Calculated properties

reaction Rh(C2H4)2(acac)* → Rh(C2H4)2* + acac* on Rh(111) precovered with 15.9 Zn per nm², 1.57 nm² cell, acac: acetylacetonate by rev-vdW-DF2 (remark: DFT didn't follow the whole path) → dTS(Rh-O), breaking bond 2.23 Å, magnitude of the imaginary vibrational wavenumber at the saddle point, slab kept rigid 97 cm-1, q_Bader(ads) at the TS -0.98 e, zero-point energy contribution to the forward activation barrier -0.11 eV